crystal, space group, case, functional, remark, result
cubic Y2O3, -, "substitutional Ca on the Y site, Y site with O coordination number 6 and average bond distance 2.28 Å, supercell moment 2 μB for charge +1, 1 μB for charge 0", HISS, the same atoms are lower as another defect; the host also self-traps holes; such values missed their lab check, "E_opt (vertical), hole photoionization to the valence band from charge +1 2.36 eV"
α-Al2O3, R-3c, "Ga on Al's site next to interstitial H, net spin 1 μB at charge -2 and 0 μB at charge -3, in a metastable form at charge -2", DD-r²SCAN, it has rearranged away from the named sites; the pair isn't bound at some charges; such values missed their lab check, vertical optical transition energy for electron ionization at q = -3 3.65 eV; vertical emission energy for recombination of a valence band hole with the defect in charge state -3 6.50 eV
wurtzite GaN, P63mc, "O on N's site next to interstitial H, net spin 0 μB at charge +2 and 1 μB at charge +1, in a metastable form at charge +2", HISS, one charge is never the lowest (negative U); the pair isn't bound at some charges; such values missed their lab check, vertical optical transition energy for electron ionization at q = +1 1.97 eV; vertical emission energy for recombination of a valence band hole with the defect in charge state +1 2.09 eV
bixbyite In2O3, "Ia-3, cubic", "defect pair of interstitial H and an O self-interstitial, N↑ − N↓ equivalent to 1 μB at q = +2 and 0 μB at q = +1, higher-lying local minimum at q = +1", DD-r²SCAN, the pair isn't bound at some charges; the host also self-traps holes; such values missed their lab check, "E_opt (vertical), hole photoionization to the valence band from charge +2 2.70 eV"